{"compound": "amorphous InGaZnO4 of low density (5.53 g/cm³)", "system": "O vacancy holding two H (charge +1; as two H on metals; the missing O was bonded to 1 Ga and 2 Zn; nearest metals Zn at 1.8 Å, Ga at 2.2 Å, Zn at 2.5 Å, Zn at 3.3 Å and Ga at 3.7 Å)", "method": "r2SCAN", "remark": "not checked against measurements; a learned potential made the glass; the structure isn't a minimum in HSE06; this form is never the stable one in HSE06", "overall ESR hyperfine broadening from In, Ga and H nuclei (standard deviation σ) [mT]": 10.0, "standard deviation of the full EPR spectrum due to In, Ga and H hyperfine splittings excluding the largest-contributing nucleus [mT]": 6.3, "participation ratio (PR) of the spin density as a fraction of a roughly 170-atom cell": 0.076}